Mo diffusion along the Σ3(111)[1-10] symmetric tilt GB in fcc Ir by r2SCAN meta-GGA (remark: this method missed its lab check) -> solute segregation energy from the preferred site in bulk iridium (negative for binding) -0.08 eV
molybdenum disilicide in I4/mmm, #139, O bound to the Si vacancy, vacancy creation plus O insertion beside 2 Si and 1 Mo, H₂O dissociating to supply O and give off H₂, removed Si at the pure element's chemical potential by r2SCAN meta-GGA (remark: not checked against measurements; vacancy energies converge slowly with the cell's size in this crystal) -> solution energy without ZPE correction 3.94 eV, heat of solution with zero-point correction 3.71 eV
12.8 Br atoms nm⁻² on initially bare CoSi₂(111) ending in a Si-Co-Si trilayer, in-plane supercell area: 1.10 nm2 by r2SCAN+rVV10 (remark: a rebuilt layer, which a real surface needn't reach) -> work function 5.01 eV, modification-induced work function change, ΔΦ -0.32 eV
amorphous In-Ga oxide (In:Ga = 1:1), O atom (bonded to 1 In and 2 Ga; 2.96 Å from the defect) at interstitial H (charge -1; as a hydroxyl; nearest metals Ga at 2.4 Å, In at 2.7 Å, In at 2.8 Å, Ga at 3.0 Å and Ga at 3.1 Å) by LAK on r2SCAN geometries (remark: such values missed their lab check; a learned potential made the glass; it may ionize in a larger cell; metals trap two of the electrons, and in HSE06 such forms are almost never as stable as charge +1) -> electric quadrupole coupling constant C_Q of the O-17 nucleus 3.95 MHz
the transition state of the gas-phase protolysis RhCp(CO)2 + CH3C(O)OH → Rh(CH3C(O)O)(CO)2 + CpH, singlet path by ωB97X-D3(BJ) -> Rh···C separation in the bond undergoing cleavage 2.35 Å, Mayer bond order of the breaking Rh–C bond 0.78, H···O separation in the bond undergoing cleavage 1.25 Å, Mayer bond order of the breaking H–O bond 0.43, d(Rh–O) of the forming bond 2.10 Å, Mayer bond order of the incipient Rh···O bond 0.37
ordered ZnSe₀.₂₅S₀.₇₅ in P-43m, #215, point defect Fe_{Zn}, ordered alloy by r2SCAN with HSE06 band edges (remark: such peaks were too low in GaN; this method missed its lab check on levels) -> emission maximum assuming radiative electron capture by a center of charge +1 1.80 eV
PtSi(s) formation via PtF₆(g) + 5/6 Si₃H₈(g) → PtSi(s) + 3/2 SiF₄(g) + 10/3 H₂(g) by CCSD(T) with measured sublimation enthalpies and rev-vdW-DF2's formation energy of the solid -> reaction enthalpy at 298 K -21.57 eV
Ca+Ta co-substituted Hf₀.₅Zr₀.₅O₂ with the tetragonal P42/nmc structure (cation-site fractions: 3.12% Ca, 6.25% Ta), zero stress, one Zr₁₅Hf₁₄Ta₂CaO₆₄ special quasirandom structure (SQS) by HSE06 hybrid DFT (remark: not checked against measurements; the tetragonal cell is distorted, and is tetragonal only on average) -> smallest pseudocubic lattice constant 5.089 Å, middle pseudocubic lattice parameter 5.091 Å, longest pseudocubic lattice constant 5.174 Å